Simulation summary

## Y₂Ge₃O₉ (P6₃/m, hexagonal)
DD-r2SCANH with spin-orbit coupling results
excess of the smallest direct bandgap over the fundamental bandgap at the DD-r2SCANH level: 0.13 eV

## BaSrLaBiO₆ (P1̄, triclinic)
DD-r2SCANH with spin-orbit coupling results
excess of the smallest direct bandgap over the fundamental bandgap at the DD-r2SCANH level: 0.38 eV

## La₂(CN₂)₃ (C2/c, monoclinic)
DD-r2SCANH with spin-orbit coupling results
excess of the smallest direct bandgap over the fundamental bandgap at the DD-r2SCANH level: 0.14 eV

## HeLu₂Hf₂O₇ (Fd3̄m, cubic)
DD-r2SCANH with spin-orbit coupling results
excess of the smallest direct bandgap over the fundamental bandgap at the DD-r2SCANH level: 0.00 eV

## Na₃AlAs₂ (Ibam, orthorhombic)
DD-r2SCANH with spin-orbit coupling results
excess of the smallest direct bandgap over the fundamental bandgap at the DD-r2SCANH level: 0.08 eV

## CaGe₄O₉ (C2, monoclinic)
DD-r2SCANH with spin-orbit coupling results
excess of the smallest direct bandgap over the fundamental bandgap at the DD-r2SCANH level: 0.00 eV

## half-Heusler LiMgSb (F4̄3m, cubic)
DD-r2SCANH with spin-orbit coupling results
excess of the smallest direct bandgap over the fundamental bandgap at the DD-r2SCANH level: 0.98 eV

## hexagonal La2O3 (P-3m1)
DD-r2SCANH with spin-orbit coupling results
excess of the smallest direct bandgap over the fundamental bandgap at the DD-r2SCANH level: 0.13 eV

## AgSbP₂Te₆ (R3̄, rhombohedral)
DD-r2SCANH with spin-orbit coupling results
excess of the smallest direct bandgap over the fundamental bandgap at the DD-r2SCANH level: 0.14 eV

## ZnBe3Te4 (P-43m)
DD-r2SCANH with spin-orbit coupling results
excess of the smallest direct bandgap over the fundamental bandgap at the DD-r2SCANH level: 0.00 eV

## CdInAsS (R3m, rhombohedral)
DD-r2SCANH with spin-orbit coupling results
excess of the smallest direct bandgap over the fundamental bandgap at the DD-r2SCANH level: 0.00 eV

## ErPaO₄ (P4/mmm, tetragonal)
DD-r2SCANH results
remark: 4f levels left out
excess of the smallest direct bandgap over the fundamental bandgap at the DD-r2SCANH level: 0.26 eV

## ScSbS₃ (P2₁/m, monoclinic)
DD-r2SCANH with spin-orbit coupling results
excess of the smallest direct bandgap over the fundamental bandgap at the DD-r2SCANH level: 0.36 eV

## kesterite Cu₂ZnGeSe₄
DD-r2SCANH with spin-orbit coupling results
excess of the smallest direct bandgap over the fundamental bandgap at the DD-r2SCANH level: 0.00 eV

## Sr2CaAlO4F (Fmmm)
DD-r2SCANH with spin-orbit coupling results
excess of the smallest direct bandgap over the fundamental bandgap at the DD-r2SCANH level: 0.40 eV

## GaOF (P4₁2₁2, tetragonal)
DD-r2SCANH with spin-orbit coupling results
excess of the smallest direct bandgap over the fundamental bandgap at the DD-r2SCANH level: 0.00 eV

## Cu2GaGePS3 (Cm)
DD-r2SCANH with spin-orbit coupling results
excess of the smallest direct bandgap over the fundamental bandgap at the DD-r2SCANH level: 0.12 eV

## Li₁₀Mg₄O₉ (P4₂/nmc, tetragonal)
DD-r2SCANH results
excess of the smallest direct bandgap over the fundamental bandgap at the DD-r2SCANH level: 0.00 eV

## La₆UO₁₂ (R3̄, rhombohedral)
DD-r2SCANH with spin-orbit coupling results
excess of the smallest direct bandgap over the fundamental bandgap at the DD-r2SCANH level: 0.02 eV

## LiSrGaN₂ (C2/m, monoclinic)
DD-r2SCANH with spin-orbit coupling results
excess of the smallest direct bandgap over the fundamental bandgap at the DD-r2SCANH level: 0.00 eV

## InAlTe₃ (Cc, monoclinic)
DD-r2SCANH with spin-orbit coupling results
excess of the smallest direct bandgap over the fundamental bandgap at the DD-r2SCANH level: 0.29 eV

## Cs₃LaF₆ (C2/m, monoclinic)
DD-r2SCANH with spin-orbit coupling results
excess of the smallest direct bandgap over the fundamental bandgap at the DD-r2SCANH level: 0.00 eV

## Sr3MgSi2O8 (C2/c)
DD-r2SCANH with spin-orbit coupling results
excess of the smallest direct bandgap over the fundamental bandgap at the DD-r2SCANH level: 0.00 eV

## SrIn₂P₂ (P6₃/mmc, hexagonal)
DD-r2SCANH with spin-orbit coupling results
excess of the smallest direct bandgap over the fundamental bandgap at the DD-r2SCANH level: 0.00 eV

## Ag₂P₃ (C2/m, monoclinic)
DD-r2SCANH with spin-orbit coupling results
excess of the smallest direct bandgap over the fundamental bandgap at the DD-r2SCANH level: 0.54 eV

## PbTi₂O₆ (Pbcn, orthorhombic)
DD-r2SCANH with spin-orbit coupling results
excess of the smallest direct bandgap over the fundamental bandgap at the DD-r2SCANH level: 0.09 eV

## Cu2MgSnS4 (I-42m)
DD-r2SCANH with spin-orbit coupling results
excess of the smallest direct bandgap over the fundamental bandgap at the DD-r2SCANH level: 0.00 eV

## Ag2GeSe2S (Cmc21)
DD-r2SCANH with spin-orbit coupling results
excess of the smallest direct bandgap over the fundamental bandgap at the DD-r2SCANH level: 0.26 eV

## Cd₄Te₂SeS (I4̄2m, tetragonal)
DD-r2SCANH with spin-orbit coupling results
excess of the smallest direct bandgap over the fundamental bandgap at the DD-r2SCANH level: 0.00 eV

## hexagonal GeO₂
DD-r2SCANH with spin-orbit coupling results
excess of the smallest direct bandgap over the fundamental bandgap at the DD-r2SCANH level: 0.06 eV

## MgO
DD-r2SCANH results
excess of the smallest direct bandgap over the fundamental bandgap at the DD-r2SCANH level: 0.00 eV

## NaCuIn₂Te₄ (I4̄, tetragonal)
DD-r2SCANH with spin-orbit coupling results
excess of the smallest direct bandgap over the fundamental bandgap at the DD-r2SCANH level: 0.00 eV